Computed values

MACE-MPA-0+D3(BJ) (machine-learned potential) run on rhombohedral SrCa₂Tl₄O₉ (No. 155) finished: volume per atom = 16 Å³ per atom